Al$_7$La$_3$Pt$_4$ in C2/m; r2SCAN; free-carrier plasma frequency 2.95 eV; Fermi-surface rms average of v$_F$ 3.68 ×10⁵ m/s; resistivity–mean free path product (ρλ) 22.7 ×10⁻¹⁶ Ω m²; minimum plasma energy ħω_p 2.20 eV; maximum Drude plasma frequency 3.92 eV; figure of merit ρλ along the optimal transport axis 14.1 ×10⁻¹⁶ Ω m²
Al$_2$Zn in P-3m1; r2SCAN; free-carrier plasma frequency 11.09 eV; Fermi-surface rms average of v$_F$ 14.6 ×10⁵ m/s; resistivity–mean free path product (ρλ) 6.15 ×10⁻¹⁶ Ω m²; minimum plasma energy ħω_p 10.83 eV; maximum Drude plasma frequency 11.57 eV; figure of merit ρλ along the optimal transport axis 5.79 ×10⁻¹⁶ Ω m²
V3Cr2Ru in P4/mmm; r2SCAN; free-carrier plasma frequency 4.76 eV; Fermi-surface rms average of v$_F$ 5.12 ×10⁵ m/s; resistivity–mean free path product (ρλ) 12.7 ×10⁻¹⁶ Ω m²; minimum plasma energy ħω_p 4.26 eV; maximum Drude plasma frequency 5.00 eV; figure of merit ρλ along the optimal transport axis 11.7 ×10⁻¹⁶ Ω m²
Ti6Pd5Zn in Cmmm; r2SCAN; free-carrier plasma frequency 4.09 eV; Fermi-surface rms average of v$_F$ 3.47 ×10⁵ m/s; resistivity–mean free path product (ρλ) 10.8 ×10⁻¹⁶ Ω m²; minimum plasma energy ħω_p 3.68 eV; maximum Drude plasma frequency 4.58 eV; figure of merit ρλ along the optimal transport axis 9.30 ×10⁻¹⁶ Ω m²
Bi$_2$Fe in I4/mcm; r2SCAN; free-carrier plasma frequency 2.92 eV; Fermi-surface rms average of v$_F$ 4.03 ×10⁵ m/s; resistivity–mean free path product (ρλ) 25.6 ×10⁻¹⁶ Ω m²; minimum plasma energy ħω_p 2.89 eV; maximum Drude plasma frequency 2.97 eV; figure of merit ρλ along the optimal transport axis 23.8 ×10⁻¹⁶ Ω m²
In$_5$Ir$_2$Sc$_4$ in P2/m; r2SCAN; free-carrier plasma frequency 3.92 eV; Fermi-surface rms average of v$_F$ 4.71 ×10⁵ m/s; resistivity–mean free path product (ρλ) 16.9 ×10⁻¹⁶ Ω m²; minimum plasma energy ħω_p 2.82 eV; maximum Drude plasma frequency 5.16 eV; figure of merit ρλ along the optimal transport axis 11.1 ×10⁻¹⁶ Ω m²
AlMg$_6$Zn$_2$ in Immm; r2SCAN; free-carrier plasma frequency 5.56 eV; Fermi-surface rms average of v$_F$ 8.54 ×10⁵ m/s; resistivity–mean free path product (ρλ) 14.4 ×10⁻¹⁶ Ω m²; minimum plasma energy ħω_p 5.20 eV; maximum Drude plasma frequency 5.83 eV; figure of merit ρλ along the optimal transport axis 13.0 ×10⁻¹⁶ Ω m²
Mg2ZrIn3 in Cmmm; r2SCAN; free-carrier plasma frequency 4.01 eV; Fermi-surface rms average of v$_F$ 6.59 ×10⁵ m/s; resistivity–mean free path product (ρλ) 21.2 ×10⁻¹⁶ Ω m²; minimum plasma energy ħω_p 3.59 eV; maximum Drude plasma frequency 4.63 eV; figure of merit ρλ along the optimal transport axis 16.7 ×10⁻¹⁶ Ω m²
MgRh$_5$Zn$_6$ in Immm; r2SCAN; free-carrier plasma frequency 4.46 eV; Fermi-surface rms average of v$_F$ 5.94 ×10⁵ m/s; resistivity–mean free path product (ρλ) 16.4 ×10⁻¹⁶ Ω m²; minimum plasma energy ħω_p 4.13 eV; maximum Drude plasma frequency 4.98 eV; figure of merit ρλ along the optimal transport axis 14.7 ×10⁻¹⁶ Ω m²
Ba$_2$Pd in Pnnm; r2SCAN; free-carrier plasma frequency 1.82 eV; Fermi-surface rms average of v$_F$ 4.20 ×10⁵ m/s; resistivity–mean free path product (ρλ) 63.5 ×10⁻¹⁶ Ω m²; minimum plasma energy ħω_p 1.78 eV; maximum Drude plasma frequency 1.88 eV; figure of merit ρλ along the optimal transport axis 56.6 ×10⁻¹⁶ Ω m²
LaCu2AsN in Cmcm; r2SCAN; free-carrier plasma frequency 3.49 eV; Fermi-surface rms average of v$_F$ 4.84 ×10⁵ m/s; resistivity–mean free path product (ρλ) 20.9 ×10⁻¹⁶ Ω m²; minimum plasma energy ħω_p 3.11 eV; maximum Drude plasma frequency 4.07 eV; figure of merit ρλ along the optimal transport axis 15.1 ×10⁻¹⁶ Ω m²
BaBi$_2$PdPt in P2$_1$/m; r²SCAN+rVV10; free-carrier plasma frequency 3.84 eV; Fermi-surface rms average of v$_F$ 5.33 ×10⁵ m/s; resistivity–mean free path product (ρλ) 19.1 ×10⁻¹⁶ Ω m²; minimum plasma energy ħω_p 2.54 eV; maximum Drude plasma frequency 4.35 eV; figure of merit ρλ along the optimal transport axis 14.9 ×10⁻¹⁶ Ω m²
Na2Pt3In in R-3m; r2SCAN; free-carrier plasma frequency 4.76 eV; Fermi-surface rms average of v$_F$ 6.62 ×10⁵ m/s; resistivity–mean free path product (ρλ) 15.3 ×10⁻¹⁶ Ω m²; minimum plasma energy ħω_p 4.59 eV; maximum Drude plasma frequency 5.08 eV; figure of merit ρλ along the optimal transport axis 13.6 ×10⁻¹⁶ Ω m²
HfRh$_6$Sc$_5$ in Cmmm; r2SCAN; free-carrier plasma frequency 4.65 eV; Fermi-surface rms average of v$_F$ 5.22 ×10⁵ m/s; resistivity–mean free path product (ρλ) 13.2 ×10⁻¹⁶ Ω m²; minimum plasma energy ħω_p 4.52 eV; maximum Drude plasma frequency 4.77 eV; figure of merit ρλ along the optimal transport axis 12.6 ×10⁻¹⁶ Ω m²
Y6BiAs3S2 in C2/m; r2SCAN; free-carrier plasma frequency 3.87 eV; Fermi-surface rms average of v$_F$ 7.24 ×10⁵ m/s; resistivity–mean free path product (ρλ) 24.5 ×10⁻¹⁶ Ω m²; minimum plasma energy ħω_p 3.75 eV; maximum Drude plasma frequency 3.93 eV; figure of merit ρλ along the optimal transport axis 23.1 ×10⁻¹⁶ Ω m²
LaTe$_3$Y$_2$ in Immm; r²SCAN+rVV10; free-carrier plasma frequency 4.53 eV; Fermi-surface rms average of v$_F$ 6.28 ×10⁵ m/s; resistivity–mean free path product (ρλ) 16.0 ×10⁻¹⁶ Ω m²; minimum plasma energy ħω_p 3.72 eV; maximum Drude plasma frequency 5.17 eV; figure of merit ρλ along the optimal transport axis 12.5 ×10⁻¹⁶ Ω m²
Zr3CoAu in C2/m; r2SCAN; free-carrier plasma frequency 2.34 eV; Fermi-surface rms average of v$_F$ 2.04 ×10⁵ m/s; resistivity–mean free path product (ρλ) 19.6 ×10⁻¹⁶ Ω m²; minimum plasma energy ħω_p 2.01 eV; maximum Drude plasma frequency 2.78 eV; figure of merit ρλ along the optimal transport axis 14.6 ×10⁻¹⁶ Ω m²
GeNiZn in F-43m; r2SCAN; free-carrier plasma frequency 8.16 eV; Fermi-surface rms average of v$_F$ 9.46 ×10⁵ m/s; resistivity–mean free path product (ρλ) 7.04 ×10⁻¹⁶ Ω m²
Ge$_2$Rh$_6$Si in P-62m; r2SCAN; free-carrier plasma frequency 2.70 eV; Fermi-surface rms average of v$_F$ 2.18 ×10⁵ m/s; resistivity–mean free path product (ρλ) 16.5 ×10⁻¹⁶ Ω m²; minimum plasma energy ħω_p 2.22 eV; maximum Drude plasma frequency 2.90 eV; figure of merit ρλ along the optimal transport axis 14.0 ×10⁻¹⁶ Ω m²
Ba3Sn5 in Fdd2; r2SCAN; free-carrier plasma frequency 0.93 eV; Fermi-surface rms average of v$_F$ 2.05 ×10⁵ m/s; resistivity–mean free path product (ρλ) 136 ×10⁻¹⁶ Ω m²; minimum plasma energy ħω_p 0.55 eV; maximum Drude plasma frequency 1.10 eV; figure of merit ρλ along the optimal transport axis 102 ×10⁻¹⁶ Ω m²
Ga$_{12}$Rh$_6$Sr in R-3m; r2SCAN; free-carrier plasma frequency 3.27 eV; Fermi-surface rms average of v$_F$ 5.04 ×10⁵ m/s; resistivity–mean free path product (ρλ) 25.7 ×10⁻¹⁶ Ω m²; minimum plasma energy ħω_p 3.03 eV; maximum Drude plasma frequency 3.39 eV; figure of merit ρλ along the optimal transport axis 24.6 ×10⁻¹⁶ Ω m²
Ho6FeBi2 in P-62m; r²SCAN+rVV10; free-carrier plasma frequency 1.88 eV; Fermi-surface rms average of v$_F$ 2.27 ×10⁵ m/s; resistivity–mean free path product (ρλ) 34.9 ×10⁻¹⁶ Ω m²; minimum plasma energy ħω_p 1.74 eV; maximum Drude plasma frequency 2.14 eV; figure of merit ρλ along the optimal transport axis 28.2 ×10⁻¹⁶ Ω m²
NbRh$_5$ in Cmmm; r2SCAN; free-carrier plasma frequency 5.19 eV; Fermi-surface rms average of v$_F$ 4.46 ×10⁵ m/s; resistivity–mean free path product (ρλ) 8.85 ×10⁻¹⁶ Ω m²; minimum plasma energy ħω_p 4.39 eV; maximum Drude plasma frequency 5.79 eV; figure of merit ρλ along the optimal transport axis 7.09 ×10⁻¹⁶ Ω m²
Zr2FeIn in P4/mmm; r2SCAN; free-carrier plasma frequency 3.30 eV; Fermi-surface rms average of v$_F$ 4.38 ×10⁵ m/s; resistivity–mean free path product (ρλ) 21.1 ×10⁻¹⁶ Ω m²; minimum plasma energy ħω_p 3.22 eV; maximum Drude plasma frequency 3.44 eV; figure of merit ρλ along the optimal transport axis 19.4 ×10⁻¹⁶ Ω m²
AuBaIn$_2$Si in I4mm; r2SCAN; free-carrier plasma frequency 4.24 eV; Fermi-surface rms average of v$_F$ 7.52 ×10⁵ m/s; resistivity–mean free path product (ρλ) 21.9 ×10⁻¹⁶ Ω m²; minimum plasma energy ħω_p 2.79 eV; maximum Drude plasma frequency 4.80 eV; figure of merit ρλ along the optimal transport axis 17.6 ×10⁻¹⁶ Ω m²
Ba2Sr3As3 in P63/mcm; r²SCAN+rVV10; free-carrier plasma frequency 0.73 eV; Fermi-surface rms average of v$_F$ 2.61 ×10⁵ m/s; resistivity–mean free path product (ρλ) 261 ×10⁻¹⁶ Ω m²; minimum plasma energy ħω_p 0.52 eV; maximum Drude plasma frequency 1.03 eV; figure of merit ρλ along the optimal transport axis 150 ×10⁻¹⁶ Ω m²
In$_2$SnY in P4/mmm; r2SCAN; free-carrier plasma frequency 6.68 eV; Fermi-surface rms average of v$_F$ 9.95 ×10⁵ m/s; resistivity–mean free path product (ρλ) 12.0 ×10⁻¹⁶ Ω m²; minimum plasma energy ħω_p 6.53 eV; maximum Drude plasma frequency 6.99 eV; figure of merit ρλ along the optimal transport axis 11.1 ×10⁻¹⁶ Ω m²
La5Co in C2/m; r2SCAN; free-carrier plasma frequency 2.02 eV; Fermi-surface rms average of v$_F$ 2.20 ×10⁵ m/s; resistivity–mean free path product (ρλ) 29.2 ×10⁻¹⁶ Ω m²; minimum plasma energy ħω_p 1.58 eV; maximum Drude plasma frequency 2.22 eV; figure of merit ρλ along the optimal transport axis 24.8 ×10⁻¹⁶ Ω m²
LaTe$_6$Y$_4$ in Cmcm; r²SCAN+rVV10; free-carrier plasma frequency 2.76 eV; Fermi-surface rms average of v$_F$ 4.89 ×10⁵ m/s; resistivity–mean free path product (ρλ) 33.6 ×10⁻¹⁶ Ω m²; minimum plasma energy ħω_p 1.13 eV; maximum Drude plasma frequency 3.41 eV; figure of merit ρλ along the optimal transport axis 23.2 ×10⁻¹⁶ Ω m²
As$_3$Ca$_2$Rh$_4$Ti in P-4m2; r2SCAN; free-carrier plasma frequency 2.60 eV; Fermi-surface rms average of v$_F$ 3.08 ×10⁵ m/s; resistivity–mean free path product (ρλ) 23.8 ×10⁻¹⁶ Ω m²; minimum plasma energy ħω_p 1.92 eV; maximum Drude plasma frequency 2.88 eV; figure of merit ρλ along the optimal transport axis 19.8 ×10⁻¹⁶ Ω m²
FeNi9Pt2 in P4/mmm; r2SCAN; free-carrier plasma frequency 5.53 eV; Fermi-surface rms average of v$_F$ 3.74 ×10⁵ m/s; resistivity–mean free path product (ρλ) 8.61 ×10⁻¹⁶ Ω m²; minimum plasma energy ħω_p 5.36 eV; maximum Drude plasma frequency 5.61 eV; figure of merit ρλ along the optimal transport axis 7.82 ×10⁻¹⁶ Ω m²
Ga$_3$Nb$_{12}$Pt in Pmmm; r2SCAN; free-carrier plasma frequency 2.87 eV; Fermi-surface rms average of v$_F$ 2.12 ×10⁵ m/s; resistivity–mean free path product (ρλ) 14.1 ×10⁻¹⁶ Ω m²; minimum plasma energy ħω_p 2.38 eV; maximum Drude plasma frequency 3.29 eV; figure of merit ρλ along the optimal transport axis 11.2 ×10⁻¹⁶ Ω m²